compound; space group; theory; density of states within about 0.2 eV of the Fermi energy [states/eV per atom]
CaIrAl4Si2; P4/mmm, No. 123; DFT (LDA); 0.205